HSE06 hybrid DFT gives a complex of a vacancy on the hafnium sublattice and a hydrogen interstitial defect (V_{Hf}–H_{i}) in monoclinic HfO2 [No. 14] (total spin moment of 0 μB in the +1 charge state and 1 μB in the 0 charge state, with a metastable structure in the +1 charge state) (remark: may be a broken-symmetry spin state; the host itself traps this carrier about as well) a (+/0) thermodynamic transition level above the valence band edge of 0.21 eV and a donor ionization energy (+/0) of 5.51 eV. DFT-LDA gives anatase TiO2 with 1 Zn for Ti and 1 W for Ti in 16 formula units (lowest arrangement found, stress-free, space group Pmm2, the ideal anatase cell's axes a ≤ b) (remark: not checked against measurements) a unit cell parameter a of 3.744 Å, a lattice parameter b of 3.754 Å, a length of lattice vector c of 9.539 Å and a V per formula unit of 33.51 Å^3. r2SCAN+rVV10 gives the reaction O-Fe(C5H5)* + NH3 → O-Fe(NH2)* + CpH (co-reactant's ligand exchange; following O-H* + FeCp2 → O-Fe(C5H5)* + CpH; the grafted Fe is bonded to one O and one OH of the surface) on α-cristobalite SiO2(101) with 4.9 single silanols per nm² (1.63 nm² cell) a Bader net atomic charge on the reacting Fe atom, transition state of 1.37 e, a Bader net atomic charge on the reacting N atom, transition state of -1.24 e and a Bader net atomic charge on the reacting H atom, transition state of 0.29 e. DFT (PBEsol) predicts that the band of the wag of SH2 bonded to Zn (the 3rd highest in wavenumber of 3 such; one mode per cell) at the reacting site after the step S-H* + MoO2Cl2 → S-MoO2Cl* + HCl on ZnS(110) (B3 structure) with a partially dissociated H2S layer (1:1 with surface Zn, one-third present as SH + H) (simulation cell of 1.2 nm²) (remark: not checked against measurements; the product may have lower forms; rough, from few k-points) has an IR intensity per cell summed over both in-plane directions of 15 km/mol. r2SCAN+rVV10 predicts that the reaction C=C + HCl → C(Cl)-CH of one molecule with one C=C bond in amorphous carbon hydrogenated to 36 at.% H (model composition C96H54) (at one 1.37 Å bond picked for a low product, with the attacked C bonded to 1 H and 2 C, and the double bond's other C to 3 C at angles of 108° and 127° to the bond) (remark: the glass is a bond-switching model) has a ΔE_ZPE for the reaction (starting from the free gas and the empty glass) of 0.20 eV. RPBE + transition-state theory with a kT/h prefactor predicts that a Si dangling bond (backed by two Si and one O) near the interface of HfO2/SiO2 on Si(001) (model 2) (0.5 Å into the Si from interface 1, the upper (001) face of Si against SiO2, total charge 0, reaction: Si• + NH3 → Si-NH2 + H) (remark: one path at one site in one model; the bonds that change differ from those named; the released atom ends up bonded, not free; not checked against measurements) has a base-10 logarithm of the reverse rate constant (s⁻¹) including zero-point energy at 125 °C of -0.8 and a base-10 logarithm of the reverse rate constant (s⁻¹) including zero-point energy at 400 °C of 5.0. r2SCAN+rVV10 predicts that the etch step (*N)SiF3 + SF4(g) → *N(SF3) + SiF4(g) (SF4 breaking the last Si-N back bond; once the site has reacted with 2 HF; the site also has a dative bond) on β-Si3N4(0001) (NH2: 6.0 nm⁻², NH: 6.0 nm⁻²) (in-plane cell area of 1.50 nm²) (remark: the reference surface relaxed to a lower form) has a zero-point energy correction to the adsorption energy prior to reaction of 0.01 eV. optB88-vdW//rev-vdW-DF2 predicts that AlCl adlayer on the Rh(100) surface (A = 1.16 nm²) (remark: not checked against measurements) has an average adsorption energy per adsorbate at a coverage of 0.9 nm⁻² (negative if bound) of -3.72 eV, an average adsorption energy per adsorbate at a coverage of 6.9 nm⁻² (negative if bound) of -3.88 eV, an average adsorption energy per adsorbate at a coverage of 8.6 nm⁻² (negative if bound) of -3.74 eV, an average adsorption energy per adsorbate at a coverage of 10.3 nm⁻² (negative if bound) of -3.56 eV and an average adsorption energy per adsorbate at a coverage of 11.2 nm⁻² (negative if bound) of -3.33 eV. r2SCAN-D4//ωB97X-D3(BJ) predicts that the gas-phase dissociative ionization e⁻ + La(NH2)(OiPr)2 → La(OiPr)2 + NH2⁺ + 2 e⁻ (remark: not checked against measurements) has a reaction threshold energy from thermochemistry at 0 K of 14.69 eV. r2SCAN+rVV10 predicts that w-GaN:In with In at 8.33% of cation sites ((0001) film, εxx = εyy = 0%, single SQS cell (Ga44In4N48), lowest unconstrained switching pathway found, 48 f.u. switched) has a transition-state cell volume normalised by the number of cation sites of 23.69 Å^3, a transition-state c/a ratio of 1.659 and a computed energy gap (at the transition state) of 1.94 eV. r2SCAN+rVV10//rev-vdW-DF2 predicts that the reaction NiCp2(g) + 10 HCOOH(g) → Ni(s) + 20 CO(g) + 15 H2(g) (remark: this method missed its lab check, putting depositions too far uphill) has a reaction energy without zero-point or thermal corrections of 24.81 eV, a ΔrG at 200 °C, pi = 1 bar for every gas of 4.97 eV, a ΔrG at 300 °C, pi = 1 bar for every gas of 1.66 eV and a ΔrG at 400 °C, pi = 1 bar for every gas of -1.67 eV. r2SCAN on r2SCAN+rVV10 geometries predicts that one H2 molecule in amorphous-phase La2Si2O7 (at one cell's bottleneck, in a ring of 3 La, 1 Si and 4 O atoms, centred 1.73 Å from the nearest atom of the undisturbed glass, closest contact H to O 1.99 Å) (remark: not checked against measurements; a learned potential made the glass; bonds of the glass change; a lower path may be missing) has a permeation energy barrier ΔE_perm (top of the easiest pathway through the glass, with the free gas as zero) of 1.17 eV and an overall diffusion barrier along the optimal minimum-energy path (MEP) through the glass, referenced to the lowest-energy site of 1.10 eV.